First-principles data

| compound | system | method | remark | result |
|---|---|---|---|---|
| reaction Ru(EtCp)* + O* → Ru(cyclo[C(CHCH3)CHCHCHCH])* + OH* on Ru(0001) | - | r2SCAN+rVV10//rev-vdW-DF2 | this method puts whole depositions too far uphill | energy of reaction with all species adsorbed separately 0.57 eV |
| loss of one H atom from adsorbed CH3NH to the Al/Sc-terminated Al3Sc(111) surface, leaving CH3N* and H* | - | rev-vdW-DF2 | not checked against measurements | energy of reaction with all species adsorbed separately -0.73 eV |
| N2H4* → 2 NH2* on Mo(110) | - | r2SCAN+rVV10//rev-vdW-DF2 | not checked against measurements | energy of reaction with all species adsorbed separately -2.78 eV |
| the reaction TiF4* + SiH3* → TiF3* + SiH3F* on Si-terminated C54-TiSi2(111) | - | rev-vdW-DF2 | this method puts whole depositions too far uphill | energy of reaction with all species adsorbed separately -0.19 eV |
| surface reaction AlH(acac)(ads) → AlH(ads) + acac(ads) on Al/Ni-terminated NiAl(110) | acac: acetylacetonate | RPBE//rev-vdW-DF2 | this method puts whole depositions too far uphill | energy of reaction with all species adsorbed separately 1.34 eV |
| the reaction CF3C(O)CC(CF3)O* → CF2C(O)CC(CF3)O* + F* on Rh(211) | - | RPBE//rev-vdW-DF2 | not checked against measurements | energy of reaction with all species adsorbed separately -1.05 eV |
| dissociation of adsorbed SiBr3CH3 into adsorbed SiBr2CH3 and Br on W(110) | - | rev-vdW-DF2 | not checked against measurements | energy of reaction with all species adsorbed separately -2.65 eV |
| amorphous SiO2 surface with an OH density of 4.1 nm⁻² | reaction O-H* + Hf(NMe2)4 → O-Hf(NMe2)3* + HNMe2 (Hf(NMe2)4 = tetrakis(dimethylamido)hafnium) at a full inhibitor layer of butyl(dimethylamino)dimethylsilane (bound by SiMe2(nBu)(NMe2) + H* → SiC6H15* + C2H7N; 2.1 per nm²), less one molecule per cell,, surface cell area 1.45 nm² | r2SCAN+rVV10 | not checked against measurements; one patch of a glass that a learned potential made; the slab has a lower form | reaction energy with the products still adsorbed, referenced to the separated reactants -2.12 eV; E(separated products) − E(separated reactants) -1.60 eV |
| the reaction HCOOH* + F* → HCOO* + HF* on Ir(211) | - | rev-vdW-DF2 | not checked against measurements | energy of reaction with all species adsorbed separately -0.35 eV |
| beta-Si3N4 (0001) with 6.0 OH and 6.0 NH groups per nm² | reaction O-H* + HfCp(NMe2)3 → O-Hf(NMe2)3* + CpH (HfCp(NMe2)3 = (cyclopentadienyl)tris(dimethylamido)hafnium), surface cell area 1.50 nm² | optB88-vdW//r2SCAN+rVV10 | not checked against measurements; the slab has a lower form | E(separated products) − E(separated reactants) -0.97 eV |
| F-covered amorphous HfO2 (6.7 F atoms/nm²) | ligand transfer F* + Si(CH3)3(NMe2) → NMe2* + SiF(CH3)3, which hands NMe2 to a top Hf atom (originally bonded to 5 F and 1 O), 1.19 nm² supercell | ωB97M-V//r2SCAN+rVV10 | not checked against measurements; one patch of a glass that a learned potential made; the product has a lower form; the surface is metastable, as it has a lower form | energy of reaction between the separated reactants and the separated products 0.00 eV; desorption energy (E_des) of the gas-phase product 0.51 eV |
| Si(111) with one H bonded to every outermost Si atom | etch step F2(g) → F (on a further H) + F (on a further Si), with the surface's Si-H parted, which frees HF (the first reaction of F2 near the Si-Si back bond of (*Si)3SiF), 1.15 nm² supercell | r2SCAN+rVV10 | not checked against measurements | energy of reaction, separated reactants to product -6.76 eV |